r²SCAN run on BeO (space group P6_3mc), wurtzite phase, under uniaxial tensile stress in the [0001] direction finished: minimum eigenvalue of the acoustic tensor at 8.8% tensile strain = 98.1 GPa
HISS run on S_O near the interface of monolayer MoS2 capped with amorphous HfO2, at a depth of 1.2 Å in amorphous HfO2 from interface 1, 3-fold coordinated by Hf (remark: one site in one model; includes a wider rearrangement of the stack; not converged with the cell's size; the same calculation in HSE06 missed its lab check) finished: (+6/+5) charge transition level above the VBM of monolayer MoS2 = 0.10 eV, (+5/+4) charge transition level above the VBM of monolayer MoS2 = 0.36 eV, (+4/0) charge transition level above the VBM of monolayer MoS2 = 1.30 eV
r²SCAN+rVV10 run on Q³ α-cristobalite SiO2(101) surface (4.9 SiOH nm⁻²), band of the torsion of OH bonded to Si (one mode per cell) at the reacting site after the step O-H* + Hf(MeCp)2Me(OMe) → O-Hf(MeCp)Me(OMe)* + MeCpH, 1.6 nm² per periodic cell (remark: not checked against measurements; the product may have lower forms) finished: infrared intensity I⊥ (per cell, field perpendicular to the surface plane) = 1.8 km/mol
HSE06 run on near-interface N_O plus H in an a-Al2O3/a-InGa3Zn2O8 stack, 2.5 Å from interface 1 on the amorphous InGa3Zn2O8 side (remark: one site in one model; the passivant doesn't stay bonded at the defect; this method missed its lab check) finished: isotropic part of the 14N hyperfine tensor at the atom with the largest spin, charge state +1 = 31.9 MHz
r²SCAN with semicore states run on amorphous indium gallium zinc oxide with an atomic ratio of In:Ga:Zn = 5:1:6, O atom (bonded to 1 Ga and 2 Zn at 1.82 to 1.98 Å), defect-free quenched configuration #6 (remark: such values missed their lab check; a learned potential made the glass) finished: C_Q(¹⁷O) = 3.99 MHz
r²SCAN+rVV10 run on vitreous Zn2SiO4, reaction Zn-O + H2 → Zn-H + H-O of one molecule with one Zn-O bond, at one 3.4 Å Zn–O bond chosen for a low-energy transition state, attacked Zn bonded to 3 O, leaving O bonded to 1 Si and 1 Zn at 107° and 120° to that bond, in the product (remark: a learned potential made the glass; other bonds change too; reducing the cations instead may be far more favourable; the attacked bond doesn't fully break) finished: QTAIM charge of the attacked Zn center = 1.14 e, partial charge (Bader) on the leaving O = -1.46 e, atoms-in-molecules (AIM) net charge of the molecule's attacking hydrogen = -0.41 e, q_Bader(transferred H) = 0.59 e
r²SCAN ΔSCF on HSE06 geometries run on GaN capped with Si3N4 on its polar surfaces, Ga atom (bonded to 3 N at 1.97 to 2.07 Å and 1 Ga at 2.76 Å; 1.8 Å from the defect's centre; 4.1 Å into the GaN from the interface at the N face (000-1) of GaN) at an N vacancy (charge -1; 3.3 Å into the GaN from the interface at the N face (000-1) of GaN) in a stack (remark: atoms' shifts narrowly missed their lab check; one small model of the interface) finished: Ga 2p core-level shift (CLS) from the mean binding energy inside the GaN in the absence of the defect = -0.61 eV
LAK on r²SCAN geometries run on amorphous indium gallium oxide with an atomic In:Ga ratio of 2:1, O atom (bonded to 3 In; 3.59 Å from the defect) at interstitial H (charge -1; as a hydroxyl; nearest metals In at 2.4 Å, In at 2.5 Å, In at 2.5 Å, In at 2.6 Å and Ga at 3.0 Å) (remark: such values missed their lab check; a learned potential made the glass; metals trap two of the electrons, and in HSE06 such forms are almost never as stable as charge +1; includes a lasting rearrangement of the glass; the sign means little, as η is near 1) finished: C_Q(¹⁷O) = -2.23 MHz
TASK on r²SCAN geometries run on InN (P63mc) with Ge on 2.78% of the In sites (8.9×10²⁰ cm⁻³), periodic array of neutral dopants, at the undoped r2SCAN lattice, no spin-orbit coupling (remark: the same calculation in HSE06 missed its lab check) finished: EF − EV = 2.055 eV, blue shift of the absorption edge = 1.634 eV, m*_opt (electrons) = 0.390 m_0, Drude plasma frequency = 1.77 eV
B3LYP-D4/C-PCM run on transition state in the aqueous oxidation of the Ge-Ge bond of GeH2(GeH3)-GeH3 (a cluster model of germanium) by H2O2, 1 further explicit water, etchant at 1 mol/L, one-step oxidation; at this point: 2 Ge-O bonds form, Ge-Ge breaks and O-O breaks finished: Ge–Ge_LG distance (LG: leaving group) = 2.525 Å, unsigned wavenumber of the imaginary mode = 449 cm^-1, d(Ge–O) of the forming bond = 2.335 Å, ∠(incoming group···central atom–leaving group) = 60 degrees
r²SCAN+rVV10 run on bare Ru(0001), band of the umbrella of CH3 bonded to Al (one mode per cell) at the reacting site after the step AlMe2(OiPr) → AlMe(OiPr)* + Me*, 1.0 nm² cell (remark: such values missed their lab check in r2SCAN+rVV10; the product may have lower forms) finished: harmonic vibrational frequency = 1181 cm^-1, harmonic frequency of the deuterated isotopologue (D replacing H) = 926 cm^-1
HSE06 on r²SCAN geometries run on AlN (space group P6_3mc), interstitial N at the core of the pure screw threading dislocation with b = [0001], Burgers vector b = [0001], ξ ∥ [0001], most stable core structure found, defect spacing of 10.0 Å along the dislocation line (remark: not checked against measurements) finished: charge transition level ε(-1/-3) in the bulk, relative to the VBM = 4.99 eV